DFT results

We ran r2SCAN, for the best-conducting or the mean polarisation on KRa3F6 in R-3m and found that its interband onset energy (interband ε₂ = 1, best-conducting or average polarisation) is 10.04 eV and its ħω_p of the lowest plasmon (most conductive polarisation or polarisation average) is 1.42 eV.
We ran r2SCAN on hexagonal Be3WN4 in P6_3mc and found that its heat of formation is -0.98 eV per atom.
We ran r2SCAN+rVV10 on orthorhombic Ir2Te2ICl in Pmm2 and found that its net magnetization is 0.00 μB per atom.
When Ba2Hg2Zn in Immm is calculated with r2SCAN+rVV10, the net magnetization is 0.00 μB per atom.
When monoclinic Hg2As2O7 in C2/c is calculated with r2SCAN, the heat of formation is -0.98 eV per atom.
We ran HSE06 on NaMgBi in P63mc and found that its calculated energy band gap is 0.44 eV.
When Bi2Te3 in R-3m is calculated with PBE, the ion-clamped dielectric constant is 24.17, the lowest Γ-point optical vibrational wavenumber is 35 cm-1, the wavenumber of the highest vibrational mode at the Brillouin zone center with TO–LO splitting is 137 cm-1, the ⟨Z*⟩(Bi) is 5.53 e and the largest principal refractive index is 5.31. Measurements on Bi2Te3 (R-3m) find an electronic permittivity of 50 (along c).
We ran PET-OMAD, Reuss's bound at 300 K (on a structure that the potential relaxed and DFT didn't) on orthorhombic YTcGeSi in Cmcm and found that its Reuss bulk modulus at room temperature from a machine-learning interatomic potential is 105 GPa.
We ran r2SCAN+rVV10 on rhombohedral Li3Mg2Co3O8 in R-3m and found that its ρ_calc is 4.73 g/cm^3, its energy relative to competing phases is 8 meV per atom and its cohesive energy per atom is 4.99 eV per atom.
We ran r2SCAN on GeSi2O6 in P31 and found that its ρ_calc is 3.20 g/cm^3, its energy relative to competing phases is 28 meV per atom and its cohesive energy per atom is 5.95 eV per atom.
When trigonal Sr2LaP2 in P-3m1 is calculated with r2SCAN+rVV10, the ρ_calc is 3.48 g/cm^3, the energy relative to competing phases is 63 meV per atom, the cohesive energy per atom is 4.36 eV per atom and the density of states at the Fermi level is 0.25 per eV per atom.
When orthorhombic SrPb2AuO6 in Cmmm is calculated with r2SCAN, from the Fermi surface, the average plasma frequency ω_p is 2.27 eV.
When LaRhGe2 in Cmcm is calculated with linear response in PBEsol, the electron-phonon coupling strength is 0.56.
When Nd2TcN3 in Immm is calculated with r2SCAN+rVV10, the cell volume per atom is 14.6 Å3/atom.
We ran r2SCAN+rVV10 on tetragonal Mg4SbS2Br in I-42m and found that its net magnetization is 0.00 μB per atom.
When tetragonal Cs2SrCdBr6 in I4/m is calculated with r2SCAN+rVV10, the heat of formation is -1.88 eV per atom.
We ran r2SCAN on hexagonal SrCuSb in P6_3/mmc and found that its cell volume per atom is 26.1 Å3/atom.
We ran r2SCAN on Au4Cd9 in I-43m (no spin) and found that its ρ_calc is 11.56 g/cm^3, its cohesive energy per atom is 1.91 eV per atom and its density of states at the Fermi level is 0.202 per eV per atom.
When orthorhombic LuSi in Cmcm is calculated with r2SCAN, for the best-conducting or the mean polarisation, the ħω_p of the lowest plasmon (most conductive polarisation or polarisation average) is 16.05 eV.
We ran r2SCAN on tetragonal CuInSi2As4 in I-4 and found that its average electron effective mass is 0.18 m_0.
We ran r2SCAN on cubic FeSeS in P2_13 and found that its cell volume per atom is 14.6 Å3/atom.
When cubic Li17Sr6Si7 in Fm-3m is calculated with r2SCAN, the heat of formation is -0.29 eV per atom.
When cubic IrPtP in F-43m is calculated with anisotropic Eliashberg theory in r2SCAN, the superconducting transition temperature from anisotropic Eliashberg theory with the r2SCAN functional is 8.0 K.
We ran r2SCAN on hexagonal Hf3Mo3SiSb2 in P-62m and found that its cell volume per atom is 18.3 Å3/atom.
When tetragonal BaPd2P2 in I4/mmm is calculated with r2SCAN+rVV10, the ρ_calc is 6.61 g/cm^3, the cohesive energy per atom is 4.48 eV per atom and the density of states at the Fermi level is 0.622 per eV per atom.
When rhombohedral Ac2BiI in R-3m is calculated with r2SCAN, the heat of formation is -1.18 eV per atom.
We ran r2SCAN on trigonal K2Pd5Se6 in P-3m1 (element: Pd) and found that its average screening contribution to the Pd 3d5/2 shift is 0.53 eV.
When Tl2MgHfS4 in I-42m is calculated with r2SCAN+rVV10, the cell volume per atom is 25.0 Å3/atom.
We ran r2SCAN on tetragonal BaRuBH in P4/nmm and found that its cell volume per atom is 18.4 Å3/atom.
We ran r2SCAN+rVV10 on hexagonal RbGe3NbO9 in P-6c2 and found that its ρ_calc is 4.11 g/cm^3, its energy relative to competing phases is 36 meV per atom and its cohesive energy per atom is 5.43 eV per atom.
We ran r2SCAN on anatase TiO2 in I41/amd (temperature: 300, grain: 20) and found that its r2SCAN-BTE phonon thermal conductivity at room temperature, maximised over all directions is 11.97 W/(m·K), its isotope-pure κ_ph at room temperature, averaged over directions (BTE, r2SCAN) is 10.44 W/(m·K), its 4-phonon to total scattering rate ratio for heat-carrying modes (phonon BTE, r2SCAN, 300 K) is 13 % and its Λ at κ_cum/κ_L = 0.5 (r2SCAN phonon BTE, 300 K) is 24.8 nm.
When CaI2·H2O in Imm2 is calculated with r2SCAN, the net magnetization is 0.00 μB per atom.